compound	symmetry	system	functional	remark	formation enthalpy [eV]
BaAlBO3F2	P63/m	neutral F vacancy, 48-atom cell, from the pure elements	PBEsol	-	6.43
Ga<sub>7</sub>P<sub>3</sub>As<sub>3</sub>Sb	Cm, no. 8	neutral phosphorus vacancy (site 2 of 3), 42-atom cell, from the pure elements	LDA	doubtful: it includes the strain energy of another functional's geometry	3.43
YSc<sub>6</sub>InN<sub>8</sub>	C2/m, no. 12	neutral indium on the scandium site (site 1 of 3), 32-atom cell, from the pure elements	PBEsol	-	4.50
Pd<sub>2</sub>GeO<sub>6</sub>	-	neutral oxygen vacancy (next to 3 Pd) in a sheet, 27-atom cell, from the pure elements	r2SCAN	-	1.81